r²SCAN+U predicts that GaCr(BO3)2 (R-3, no. 148) has a Ga-projected mean phonon frequency of 228 cm^-1, a Cr-projected mean phonon frequency of 321 cm^-1, a B-projected mean phonon frequency of 905 cm^-1 and an O-projected mean phonon frequency of 557 cm^-1.

r²SCAN+rVV10 predicts that Ag2HgGeTe3Se (Cm, no. 8) has an Ag-projected mean phonon frequency of 79 cm^-1, a Hg-projected mean phonon frequency of 54 cm^-1, a Ge-projected mean phonon frequency of 177 cm^-1, a Te-projected mean phonon frequency of 108 cm^-1 and a Se-projected mean phonon frequency of 141 cm^-1.

DFT (r2SCAN) predicts that ZnAlAsSe (R3m) has a Zn-projected mean phonon frequency of 143 cm^-1, an Al-projected mean phonon frequency of 307 cm^-1, an As-projected mean phonon frequency of 180 cm^-1 and a Se-projected mean phonon frequency of 158 cm^-1.

r²SCAN+rVV10 gives TlBa3US6 (thallium barium uranium sulfide) (R-3c, no. 167) a Tl-projected mean phonon frequency of 47 cm^-1, a Ba-projected mean phonon frequency of 83 cm^-1, a U-projected mean phonon frequency of 116 cm^-1 and a S-projected mean phonon frequency of 196 cm^-1.

r²SCAN+U predicts that V3MoO6 (vanadium molybdenum oxide) (R3, no. 146) has a V-projected mean phonon frequency of 280 cm^-1, a Mo-projected mean phonon frequency of 220 cm^-1 and an O-projected mean phonon frequency of 438 cm^-1.

DFT (r2SCAN) predicts that NaTa3O8 (Ibam) has a Na-projected mean phonon frequency of 145 cm^-1, a Ta-projected mean phonon frequency of 183 cm^-1 and an O-projected mean phonon frequency of 475 cm^-1.

r²SCAN+rVV10 predicts that Ge2SbSe3 (P21/m, no. 11) has a Ge-projected mean phonon frequency of 137 cm^-1, a Sb-projected mean phonon frequency of 106 cm^-1 and a Se-projected mean phonon frequency of 130 cm^-1.

DFT (r2SCAN) predicts that Ba3Al2N4 (barium aluminum nitride) (Pnna, no. 52) has a Ba-projected mean phonon frequency of 96 cm^-1, an Al-projected mean phonon frequency of 408 cm^-1 and a N-projected mean phonon frequency of 430 cm^-1.

DFT (r2SCAN) predicts that kuksite (Pb3Zn3(TeO6)(PO4)2) has a Pb-projected mean phonon frequency of 73 cm^-1, a Zn-projected mean phonon frequency of 188 cm^-1, a P-projected mean phonon frequency of 622 cm^-1, a Te-projected mean phonon frequency of 259 cm^-1 and an O-projected mean phonon frequency of 463 cm^-1.

DFT (r2SCAN) gives Bi6SeO12 (R-3) a Bi-projected mean phonon frequency of 107 cm^-1, a Se-projected mean phonon frequency of 285 cm^-1 and an O-projected mean phonon frequency of 360 cm^-1.

DFT (r2SCAN) predicts that PdPtS2 (palladium platinum sulfide) (Pmmm, no. 47) has a Pd-projected mean phonon frequency of 156 cm^-1, a Pt-projected mean phonon frequency of 123 cm^-1 and a S-projected mean phonon frequency of 345 cm^-1.

r²SCAN+rVV10 predicts that WMoSeS3 (P3m1, no. 156) has a W-projected mean phonon frequency of 173 cm^-1, a Mo-projected mean phonon frequency of 244 cm^-1, a Se-projected mean phonon frequency of 198 cm^-1 and a S-projected mean phonon frequency of 328 cm^-1.

r²SCAN+U gives La2CoAlO6 (lanthanum cobalt aluminum oxide) (R-3, no. 148) a La-projected mean phonon frequency of 137 cm^-1, a Co-projected mean phonon frequency of 344 cm^-1, an Al-projected mean phonon frequency of 412 cm^-1 and an O-projected mean phonon frequency of 426 cm^-1.

DFT (r2SCAN) predicts that LaVO4 (I41/a) has a La-projected mean phonon frequency of 127 cm^-1, a V-projected mean phonon frequency of 411 cm^-1 and an O-projected mean phonon frequency of 414 cm^-1.

DFT (r2SCAN) gives BaCdO2 (barium cadmium oxide) (Pnma, no. 62) a Ba-projected mean phonon frequency of 107 cm^-1, a Cd-projected mean phonon frequency of 125 cm^-1 and an O-projected mean phonon frequency of 307 cm^-1.

DFT (r2SCAN) predicts that Bi2CuPtO6 (P21/c) has a Bi-projected mean phonon frequency of 103 cm^-1, a Cu-projected mean phonon frequency of 195 cm^-1, a Pt-projected mean phonon frequency of 191 cm^-1 and an O-projected mean phonon frequency of 409 cm^-1.

r²SCAN+rVV10 gives CuAu-ordered InGaSb2 an In-projected mean phonon frequency of 119 cm^-1, a Ga-projected mean phonon frequency of 155 cm^-1 and a Sb-projected mean phonon frequency of 125 cm^-1.

r²SCAN+U predicts that CaLaMnMoO6 (Pc, no. 7) has a Ca-projected mean phonon frequency of 195 cm^-1, a La-projected mean phonon frequency of 126 cm^-1, a Mn-projected mean phonon frequency of 201 cm^-1, a Mo-projected mean phonon frequency of 251 cm^-1 and an O-projected mean phonon frequency of 384 cm^-1.

DFT (r2SCAN) predicts that La2ZnO4 (lanthanum zinc oxide) (Pnma, no. 62) has a La-projected mean phonon frequency of 137 cm^-1, a Zn-projected mean phonon frequency of 182 cm^-1 and an O-projected mean phonon frequency of 361 cm^-1.

DFT (r2SCAN) predicts that HfGe2O6 (C2/c, no. 15) has a Hf-projected mean phonon frequency of 164 cm^-1, a Ge-projected mean phonon frequency of 305 cm^-1 and an O-projected mean phonon frequency of 478 cm^-1.

r²SCAN+rVV10 gives strontium phosphide (Sr3P2) (Ia-3, no. 206) a Sr-projected mean phonon frequency of 111 cm^-1 and a P-projected mean phonon frequency of 206 cm^-1.

r²SCAN+rVV10 gives SrAg2SnSe2S2 (C2, no. 5) an Ag-projected mean phonon frequency of 77 cm^-1, a Sr-projected mean phonon frequency of 82 cm^-1, a Sn-projected mean phonon frequency of 146 cm^-1, a Se-projected mean phonon frequency of 133 cm^-1 and a S-projected mean phonon frequency of 218 cm^-1.

DFT (r2SCAN) gives LaRh2O6 (lanthanum rhodium oxide) (P-31m, no. 162) a DOS-weighted average phonon frequency ω_av of 344 cm^-1, a first-moment Debye temperature of 659 K, a width of the largest phonon bandgap of 42 cm^-1, a vibrational energy at 0 K of 63.9 meV per atom and a specific heat c_v at 298 K of 0.395 J/(g K).

r²SCAN+rVV10 predicts that FeTaTe3 (iron tantalum telluride) (P21/m, no. 11) has a DOS-weighted average phonon frequency ω_av of 133 cm^-1, a first-moment Debye temperature of 255 K, a width of the largest phonon bandgap of 21 cm^-1, a vibrational energy at 0 K of 24.7 meV per atom and a specific heat c_v at 298 K of 0.193 J/(g K).

DFT (r2SCAN) predicts that Hf7ZrO16 (P1) has a Hf-projected mean phonon frequency of 164 cm^-1, a Zr-projected mean phonon frequency of 233 cm^-1 and an O-projected mean phonon frequency of 466 cm^-1.

r²SCAN+rVV10 predicts that HgC4N2H4Cl2 (Imma, no. 74) has a Hg-projected mean phonon frequency of 67 cm^-1, a C-projected mean phonon frequency of 841 cm^-1, a N-projected mean phonon frequency of 711 cm^-1, a H-projected mean phonon frequency of 1657 cm^-1 and a Cl-projected mean phonon frequency of 137 cm^-1.

r²SCAN+U predicts that Co(VO)2(PO4)2·4H2O (P-1) has a Co-projected mean phonon frequency of 199 cm^-1, a V-projected mean phonon frequency of 361 cm^-1, a H-projected mean phonon frequency of 1701 cm^-1, a P-projected mean phonon frequency of 637 cm^-1 and an O-projected mean phonon frequency of 477 cm^-1.

DFT (r2SCAN) gives B2 FeRh (Pm-3m) a Fe-projected mean phonon frequency of 207 cm^-1 and a Rh-projected mean phonon frequency of 155 cm^-1.

DFT (r2SCAN) gives NaTmS2 (R-3m) a Na-projected mean phonon frequency of 155 cm^-1, a Tm-projected mean phonon frequency of 108 cm^-1 and a S-projected mean phonon frequency of 233 cm^-1.

DFT (r2SCAN) predicts that kiddcreekite Cu6SnWS8 has a Cu-projected mean phonon frequency of 129 cm^-1, a Sn-projected mean phonon frequency of 143 cm^-1, a W-projected mean phonon frequency of 165 cm^-1 and a S-projected mean phonon frequency of 276 cm^-1.

DFT (r2SCAN) predicts that strontium indate (SrIn2O4) (Fd-3m, no. 227) has a Sr-projected mean phonon frequency of 155 cm^-1, an In-projected mean phonon frequency of 168 cm^-1 and an O-projected mean phonon frequency of 394 cm^-1.

DFT (r2SCAN) gives K2PdC2 (P-3m1) a K-projected mean phonon frequency of 107 cm^-1, a Pd-projected mean phonon frequency of 127 cm^-1 and a C-projected mean phonon frequency of 609 cm^-1.